DFT results

Fe3Ag3O4 in R-3m
functional: LDA
remark: not the ground state
DOS near EF (about ±0.2 eV): 1.089 states/eV per atom
spin polarisation near the Fermi level: -82.70 %
largest atomic spin magnetic moment: 3.187 μ_B